Simulation summary

crystal & symmetry & case & theory & result \\
\hline
orthorhombic ordered In0.2Ga0.8P0.6As0.4 & Imm2, no. 44 & at the lattice parameters of InAl4P3As2 & HSE06 & calculated lowest direct bandgap 1.730 eV \\
cubic Zr3SiC & Pm-3m, no. 221 & - & LDA & N(E) within ~0.2 eV of EF 0.736 states/eV per atom \\